{"formula": "InGaPAs", "sg": "P2221", "xc": "r2SCAN", "elastic Debye temperature [K]": 323.8}
{"formula": "Zr2O", "sg": "No. 58", "xc": "r2SCAN", "elastic Debye temperature [K]": 506.5}
{"formula": "CsRbKCdF5", "sg": "Imm2", "xc": "r2SCAN", "elastic Debye temperature [K]": 235.6}
{"formula": "MgCo2P2", "sg": "No. 69", "xc": "r2SCAN", "elastic Debye temperature [K]": 558.5}
{"formula": "Fr3CuAg2Sb2", "sg": "C2/m", "xc": "PET-MAD-S 1.6 (machine-learned potential)", "elastic Debye temperature [K]": 92.58}
{"formula": "RbKMg2BiSb", "sg": "No. 44", "xc": "r2SCAN", "elastic Debye temperature [K]": 186.8}
{"formula": "Na9Ta2VTe12", "sg": "No. 156", "xc": "PET-MAD-S 1.6 (machine-learned potential)", "elastic Debye temperature [K]": 126.0}
{"formula": "Pd6ZnIn5", "sg": "C2/m", "xc": "PBEsol", "remark": "doubtful: it relaxed to a cell whose proportions differ from the given one's by over 8%", "elastic Debye temperature [K]": 237.1}
{"formula": "Li6TaNb4VCo6Al6", "sg": "No. 1", "xc": "r2SCAN", "elastic Debye temperature [K]": 533.1}
{"formula": "Sc8Ni6InSn", "sg": "No. 10", "xc": "MACE-MPA-0 (machine-learned potential)", "elastic Debye temperature [K]": 279.2}
{"formula": "CuCdHgAlSe4", "sg": "No. 82", "xc": "MACE-MPA-0 (machine-learned potential)", "elastic Debye temperature [K]": 196.9}
{"formula": "TaMo3", "sg": "Immm", "xc": "r2SCAN", "elastic Debye temperature [K]": 398.8}